crystal & space group & system & functional & result & lab value \\
\hline
BeVTa & Imma, No. 74 & - & r2SCAN & modulus of elasticity in shear 98 GPa; modulus of elasticity 250 GPa & - \\
Fe$_{2}$CoCaO$_{6}$ & C2, No. 5 & - & r2SCAN & ΔE$_{f}$ -1.8 eV per atom & - \\
Os$_{4}$ThCaP$_{4}$ & P4/mmm, No. 123 & - & r2SCAN & net spin moment 0.0 Bohr magnetons per atom & - \\
NiTlCsF$_{6}$ & F-43m, No. 216 & - & r2SCAN+U & net spin moment 0.0 Bohr magnetons per atom & - \\
CrMg$_{4}$AsSe$_{3}$ & P4/nmm, No. 129 & - & r2SCAN+rVV10 & largest site-resolved magnetic moment 3.31 Bohr magnetons; magnetisation μ$_{0M}$ 0.00 T; ferromagnetic stabilization energy relative to the lowest competing magnetic order -454 meV per magnetic atom & - \\
V$_{2}$O$_{3}$F$_{4}$ & Ima2, No. 46 & - & r2SCAN+U & net spin moment 0.0 Bohr magnetons per atom & - \\
ZrGeTe & P4/nmm & no spin & PBE & density ρ 7.03 g/cm^3; E$_{coh}$ per atom 4.91 eV per atom; DOS at E$_{F}$ 0.15 per eV per atom & ZrGeTe (tetragonal, P4/nmm): density 7.51 g/cm³ (directly measured, not X-ray) \\
Co2NiPtN & P4/mmm & - & PBE & largest site-resolved magnetic moment 1.45 Bohr magnetons; magnetisation μ$_{0M}$ 0.84 T; magnitude of the spin polarization at the Fermi level 69 %; ferromagnetic stabilization energy relative to the lowest competing magnetic order 45 meV per magnetic atom & - \\